With GW (G0W0@PBEsol), we obtain for Al2AsSb (#115) (P = 1 GPa) a theoretical band gap of 1.3 eV.